r2SCAN + T-matrix and Boltzmann transport run on 3C-SiC (space group F-43m), interstitial N, neutral, 1 unpaired electron, 1e20 defects/cm³ (remark: this method missed its lab check; leaves out scattering by the defect's spin or reorientation) finished: average phonon-defect scattering rate at 2 THz due to force-constant changes only = 0.29 ns⁻¹, average phonon-defect scattering rate at 3 THz due to force-constant changes only = 1.8 ns⁻¹, average phonon-defect scattering rate at 4 THz due to force-constant changes only = 8.6 ns⁻¹, average phonon-defect scattering rate at 6 THz due to force-constant changes only = 160 ns⁻¹, average phonon-defect scattering rate at 8 THz due to force-constant changes only = 110 ns⁻¹, average phonon-defect scattering rate at 12 THz due to force-constant changes only = 68 ns⁻¹
HSE06 (partly with r2SCAN force constants) + T-matrix and Boltzmann transport run on bixbyite In2O3, Nb at the In position, C2-symmetric In site, charge +2, no free-carrier scattering, 1e20 defects/cm³ (remark: the same calculation in r2SCAN missed its lab check on dopants that give free carriers; the defect's scattering is probably a little low) finished: average phonon-defect scattering rate at 0.5 THz due to force-constant changes only = 0.021 ns⁻¹, average phonon-defect scattering rate at 1 THz due to force-constant changes only = 0.34 ns⁻¹, average phonon-defect scattering rate at 1.5 THz due to force-constant changes only = 1.8 ns⁻¹, average phonon-defect scattering rate at 2 THz due to force-constant changes only = 6.3 ns⁻¹, average phonon-defect scattering rate at 3 THz due to force-constant changes only = 52 ns⁻¹, average phonon-defect scattering rate at 4 THz due to force-constant changes only = 62 ns⁻¹
PBEsol (partly with r2SCAN force constants) + T-matrix and Boltzmann transport run on zinc-blende AlAs (space group F-43m, no. 216), Mg at the Al position, charge -1, no free-carrier scattering, 1e20 defects/cm³ (remark: the same calculation in r2SCAN missed its lab check on dopants that give free carriers; the defect's scattering is probably a little low) finished: average phonon-defect scattering rate at 0.5 THz due to force-constant changes only = 0.014 ns⁻¹, average phonon-defect scattering rate at 1 THz due to force-constant changes only = 0.25 ns⁻¹, average phonon-defect scattering rate at 1.5 THz due to force-constant changes only = 2.5 ns⁻¹, average phonon-defect scattering rate at 2 THz due to force-constant changes only = 48 ns⁻¹, average phonon-defect scattering rate at 3 THz due to force-constant changes only = 40 ns⁻¹, average phonon-defect scattering rate at 4 THz due to force-constant changes only = 32 ns⁻¹
r2SCAN + T-matrix and Boltzmann transport run on alpha-Al2O3 (space group R-3c, no. 167), Ca at the Al position, charge -1, no free-carrier scattering, 1e20 defects/cm³ (remark: this method missed its lab check on dopants that give free carriers; the defect's scattering is probably a little low) finished: average phonon-defect scattering rate at 2 THz due to force-constant changes only = 0.49 ns⁻¹, average phonon-defect scattering rate at 3 THz due to force-constant changes only = 2.8 ns⁻¹, average phonon-defect scattering rate at 4 THz due to force-constant changes only = 12 ns⁻¹, average phonon-defect scattering rate at 6 THz due to force-constant changes only = 130 ns⁻¹, average phonon-defect scattering rate at 8 THz due to force-constant changes only = 120 ns⁻¹, average phonon-defect scattering rate at 12 THz due to force-constant changes only = 150 ns⁻¹
HSE06 (partly with r2SCAN force constants) + T-matrix and Boltzmann transport run on wurtzite ZnO (space group P63mc), P on O's site, neutral, 1 unpaired electron, 1e20 defects/cm³ (remark: the same calculation in r2SCAN missed its lab check; leaves out scattering by the defect's spin or reorientation; the change in the bonds probably reaches beyond the atoms calculated; the longest shear waves are probably too slow) finished: average phonon-defect scattering rate at 0.5 THz due to force-constant changes only = 0.23 ns⁻¹, average phonon-defect scattering rate at 1 THz due to force-constant changes only = 3.4 ns⁻¹
PBEsol (partly with r2SCAN force constants) + T-matrix and Boltzmann transport run on rutile SnO2 (space group P42/mnm, no. 136), Ta at the Sn position, charge +1, no free-carrier scattering, 1e20 defects/cm³ (remark: the same calculation in r2SCAN missed its lab check on dopants that give free carriers; the defect's scattering is probably a little low) finished: average phonon-defect scattering rate at 1.5 THz due to force-constant changes only = 0.33 ns⁻¹, average phonon-defect scattering rate at 2 THz due to force-constant changes only = 2.5 ns⁻¹, average phonon-defect scattering rate at 3 THz due to force-constant changes only = 34 ns⁻¹, average phonon-defect scattering rate at 4 THz due to force-constant changes only = 22 ns⁻¹, average phonon-defect scattering rate at 6 THz due to force-constant changes only = 27 ns⁻¹, average phonon-defect scattering rate at 8 THz due to force-constant changes only = 79 ns⁻¹
PBEsol (partly with r2SCAN force constants) + T-matrix and Boltzmann transport run on wurtzite AlN (space group P63mc), C on Al's site, charge +1, no free-carrier scattering, 1e20 defects/cm³ (remark: the same calculation in r2SCAN missed its lab check on dopants that give free carriers; the defect's scattering is probably a little low) finished: average phonon-defect scattering rate at 2 THz due to force-constant changes only = 0.069 ns⁻¹, average phonon-defect scattering rate at 3 THz due to force-constant changes only = 0.53 ns⁻¹, average phonon-defect scattering rate at 4 THz due to force-constant changes only = 2.4 ns⁻¹, average phonon-defect scattering rate at 6 THz due to force-constant changes only = 20 ns⁻¹, average phonon-defect scattering rate at 8 THz due to force-constant changes only = 73 ns⁻¹, average phonon-defect scattering rate at 12 THz due to force-constant changes only = 73 ns⁻¹
PBEsol (partly with r2SCAN force constants) + T-matrix and Boltzmann transport run on zinc-blende GaAs (space group F-43m, no. 216), Ni at the Ga position, charge -1, 2 unpaired electrons, no free-carrier scattering, 1e20 defects/cm³ (remark: the same calculation in r2SCAN missed its lab check on dopants that give free carriers; the defect's scattering is probably a little low; leaves out scattering by the defect's spin or reorientation; from a small supercell, whose images affect the defect strongly; sensitive to a small gap between the defect's levels) finished: average phonon-defect scattering rate at 0.5 THz due to force-constant changes only = 0.53 ns⁻¹, average phonon-defect scattering rate at 1 THz due to force-constant changes only = 49 ns⁻¹, average phonon-defect scattering rate at 1.5 THz due to force-constant changes only = 85 ns⁻¹, average phonon-defect scattering rate at 2 THz due to force-constant changes only = 39 ns⁻¹, average phonon-defect scattering rate at 3 THz due to force-constant changes only = 32 ns⁻¹, average phonon-defect scattering rate at 4 THz due to force-constant changes only = 5.1 ns⁻¹
PBEsol (partly with r2SCAN force constants) + T-matrix and Boltzmann transport run on cubic BP, Co at the B position, charge +1, 1 unpaired electron, no free-carrier scattering, 1e20 defects/cm³ (remark: the same calculation in r2SCAN missed its lab check on dopants that give free carriers; leaves out scattering by the defect's spin or reorientation; rough, as its spin state depends on the k-points) finished: average phonon-defect scattering rate at 1.5 THz due to force-constant changes only = 2.2 ns⁻¹, average phonon-defect scattering rate at 2 THz due to force-constant changes only = 9.9 ns⁻¹, average phonon-defect scattering rate at 3 THz due to force-constant changes only = 220 ns⁻¹, average phonon-defect scattering rate at 4 THz due to force-constant changes only = 380 ns⁻¹, average phonon-defect scattering rate at 6 THz due to force-constant changes only = 140 ns⁻¹, average phonon-defect scattering rate at 8 THz due to force-constant changes only = 130 ns⁻¹
HSE06 (partly with r2SCAN force constants) + T-matrix and Boltzmann transport run on diamond-cubic Ge (space group Fd-3m, no. 227), C in an interstitial position, charge +1, 1 unpaired electron, no free-carrier scattering, 1e20 defects/cm³ (remark: the same calculation in r2SCAN missed its lab check on dopants that give free carriers; leaves out scattering by the defect's spin or reorientation; rough, as its electronic state depends on the k-points) finished: average phonon-defect scattering rate at 0.5 THz due to force-constant changes only = 0.099 ns⁻¹, average phonon-defect scattering rate at 1 THz due to force-constant changes only = 2.2 ns⁻¹, average phonon-defect scattering rate at 1.5 THz due to force-constant changes only = 35 ns⁻¹, average phonon-defect scattering rate at 2 THz due to force-constant changes only = 80 ns⁻¹, average phonon-defect scattering rate at 3 THz due to force-constant changes only = 45 ns⁻¹, average phonon-defect scattering rate at 4 THz due to force-constant changes only = 44 ns⁻¹
r2SCAN + T-matrix and Boltzmann transport run on ZnInGaO4 (space group R3m), Mg on Zn's site, ordered model, neutral, 1e20 defects/cm³ (remark: this method missed its lab check; the real, disordered material conducts heat much less well) finished: average phonon-defect scattering rate at 0.5 THz due to force-constant changes only = 0.00053 ns⁻¹, average phonon-defect scattering rate at 1 THz due to force-constant changes only = 0.0077 ns⁻¹, average phonon-defect scattering rate at 1.5 THz due to force-constant changes only = 0.050 ns⁻¹, average phonon-defect scattering rate at 2 THz due to force-constant changes only = 0.16 ns⁻¹, average phonon-defect scattering rate at 3 THz due to force-constant changes only = 4.4 ns⁻¹, average phonon-defect scattering rate at 4 THz due to force-constant changes only = 6.0 ns⁻¹
r2SCAN + T-matrix and Boltzmann transport run on C (space group Fd-3m), interstitial Cu, charge +1, no free-carrier scattering, 1e20 defects/cm³ (remark: this method missed its lab check on dopants that give free carriers; rough, as a distortion around the defect is nearly unstable) finished: average phonon-defect scattering rate at 4 THz due to force-constant changes only = 1600 ns⁻¹, average phonon-defect scattering rate at 6 THz due to force-constant changes only = 290 ns⁻¹, average phonon-defect scattering rate at 8 THz due to force-constant changes only = 190 ns⁻¹, average phonon-defect scattering rate at 12 THz due to force-constant changes only = 130 ns⁻¹, average phonon-defect scattering rate at 16 THz due to force-constant changes only = 250 ns⁻¹, average phonon-defect scattering rate at 24 THz due to force-constant changes only = 230 ns⁻¹
r2SCAN + T-matrix and Boltzmann transport run on zinc-blende InAs (space group F-43m, no. 216), P at the As position, neutral, 1e20 defects/cm³ (remark: this method missed its lab check; the host's gap nearly or wholly closes in this functional) finished: average phonon-defect scattering rate at 0.5 THz due to force-constant changes only = 0.0016 ns⁻¹, average phonon-defect scattering rate at 1 THz due to force-constant changes only = 0.057 ns⁻¹, average phonon-defect scattering rate at 1.5 THz due to force-constant changes only = 2.4 ns⁻¹, average phonon-defect scattering rate at 2 THz due to force-constant changes only = 5.2 ns⁻¹
PBEsol (partly with r2SCAN force constants) + T-matrix and Boltzmann transport run on ZnTe (space group F-43m), Cd on Zn's site, neutral, 1e20 defects/cm³ (remark: the same calculation in r2SCAN missed its lab check; a lower structure may have been missed; this charge state may not be the stable one) finished: average phonon-defect scattering rate at 0.5 THz due to force-constant changes only = 0.016 ns⁻¹, average phonon-defect scattering rate at 1 THz due to force-constant changes only = 0.88 ns⁻¹, average phonon-defect scattering rate at 1.5 THz due to force-constant changes only = 22 ns⁻¹, average phonon-defect scattering rate at 2 THz due to force-constant changes only = 9.1 ns⁻¹
r2SCAN + T-matrix and Boltzmann transport run on α-Ga2O3, Li in an interstitial position, charge +1, no free-carrier scattering, 1e20 defects/cm³ (remark: this method missed its lab check on dopants that give free carriers; the defect's scattering is probably a little low) finished: average phonon-defect scattering rate at 1.5 THz due to force-constant changes only = 0.50 ns⁻¹, average phonon-defect scattering rate at 2 THz due to force-constant changes only = 1.6 ns⁻¹, average phonon-defect scattering rate at 3 THz due to force-constant changes only = 13 ns⁻¹, average phonon-defect scattering rate at 4 THz due to force-constant changes only = 59 ns⁻¹, average phonon-defect scattering rate at 6 THz due to force-constant changes only = 46 ns⁻¹, average phonon-defect scattering rate at 8 THz due to force-constant changes only = 81 ns⁻¹
PBEsol (partly with r2SCAN force constants) + T-matrix and Boltzmann transport run on BN (space group F-43m, no. 216), Co at the B position, charge -1, 3 unpaired electrons, no free-carrier scattering, 1e20 defects/cm³ (remark: the same calculation in r2SCAN missed its lab check on dopants that give free carriers; the defect's scattering is probably a little low; leaves out scattering by the defect's spin or reorientation) finished: average phonon-defect scattering rate at 3 THz due to force-constant changes only = 0.088 ns⁻¹, average phonon-defect scattering rate at 4 THz due to force-constant changes only = 0.29 ns⁻¹, average phonon-defect scattering rate at 6 THz due to force-constant changes only = 1.8 ns⁻¹, average phonon-defect scattering rate at 8 THz due to force-constant changes only = 8.0 ns⁻¹, average phonon-defect scattering rate at 12 THz due to force-constant changes only = 150 ns⁻¹, average phonon-defect scattering rate at 16 THz due to force-constant changes only = 130 ns⁻¹